Calculated properties

1. La₃Pt₄Ga₄(001) slab (space group Immm, no. 71), terminated by a half layer of LaPt₂, with La beneath: r2SCAN mean in-plane tensile surface stress 1.6 N/m
2. Cu₂ZnSi₀.₅Ge₀.₅S₄ (space group Pmn2₁, no. 31), statistically disordered mixed crystal: HSE06 energy of the lowest conduction band near the k-point (0, 0, 0.4) above the valence-band top 2.42 eV, energy of the lowest conduction band near the k-point (0, 0.5, 0.34) above the valence-band top 2.47 eV
3. Ba₂AsSe₃Br (space group Pnma, no. 62), antisite Br on the Se sublattice, Wyckoff 8d, x = 0.21, y = 0.0, z = 0.42, optimal growth conditions for forming this defect: r2SCAN+rVV10 with HSE06 band edges formation energy for E_F in the middle of the band gap 1.16 eV
4. ordered Mg₀.₂Zn₀.₈S (space group P3m1, no. 156), antisite Zn on the S sublattice, Wyckoff position 1b at (1/3, 2/3, 0.82): r2SCAN with HSE06 band edges spectral width of the emission at T = 300 K (e⁻ capture, initial q = +2) 0.49 eV